bare GaSb(110), reaction Zn(CH3)2(g) → ZnCH3* + CH3* (dissociative adsorption; ZnCH3 goes to the Sb atom and CH3 to the Ga atom) at two bonded surface atoms (bare Ga and bare Sb), 1.58 nm² cell | RPBE//r²SCAN+rVV10 (remark: r2SCAN+rVV10 missed its lab check on barriers) | activation energy from the adsorbed state: 0.16 eV | saddle-point energy relative to the separated reactants: 0.49 eV | reverse activation energy: 0.73 eV | overall kinetic barrier (largest cumulative energy climb between any state and a later one): 0.49 eV
O-vacancy center plus extra F in the near-interface region of the Al$_2$O$_3$/Ge(001) structure, 0.4 Å into the amorphous Al2O3 from interface 1, the upper (001) face of Ge against Al2O3 | HSE06 hybrid DFT (remark: one site in one model; includes a wider rearrangement of the stack; not checked against measurements) | E$_b$(F) at constant q = 0 (vs. free F atom, E$_b$ > 0 means bound): 4.16 eV | binding energy relative to an isolated F atom with the Fermi level at the Ge valence band maximum (positive = bound): 4.62 eV | fluorine binding energy referenced to the free atom for a Fermi level in the middle of the germanium band gap (positive when bound): 4.29 eV
amorphous phase of In-Ga-Zn-O with 1:3:6 cation stoichiometry, O atom (bonded to 2 In and 2 Zn; 2.71 Å from the defect) at interstitial H (charge -1; as H on metal; nearest metals Zn at 1.7 Å, Zn at 1.8 Å, Zn at 1.9 Å, Zn at 2.4 Å and Ga at 3.1 Å) | HSE06 on r²SCAN geometries (remark: such values missed their lab check; a learned potential made the glass; usually not the lowest form at this charge; includes a lasting rearrangement of the glass) | C_Q (e²qQ/h) of ¹⁷O: -3.22 MHz
N on O's site near the interface of amorphous Al2O3 on amorphous InGaZnO4, 6.5 Å into the amorphous InGaZnO4 from interface 1 | r2SCAN meta-GGA (remark: one site in one model; shallow levels aren't counted; includes a wider rearrangement of the stack; a more oxidized form may be more stable; its depth differs with its charge) | stable charge state q at E$_F$ = E$_V$ (amorphous InGaZnO$_4$): 5 e